KBr2Cl (space group P4/nmm)
functional: r2SCAN+rVV10
volume: 35 Å³/atom

K2NaBAs2 (space group Immm)
functional: HSE06
computed least direct gap: 1.86 eV